Mn6Nb6Ge4BSb (space group P-62m); r2SCAN; shear modulus 98 GPa; elastic modulus (E) 244 GPa